4H-silicon carbide, complex of a P-for-C substitution and a Mg-for-Si substitution, 4H polytype, charge state -1, C_3v symmetry by DFT (r2SCAN) => mean Mg–C distance (defect Mg to 3 C neighbours) 2.038 Å, net μ_spin 0 μB